DFT results

Crystal	Case	Method	Remark	NQCC C_Q for ¹⁷O [MHz]
amorphous InGaZnO4	O atom (bonded to 1 In and 2 Ga; 3.01 Å from the defect) at an O vacancy (charge +2; the missing O was bonded to 3 In and 1 Ga; nearest metals In at 2.2 Å, Ga at 2.2 Å, In at 2.4 Å, In at 2.9 Å and Zn at 3.5 Å)	HSE06 on r2SCAN geometries	such values missed their lab check; a learned potential made the glass	5.46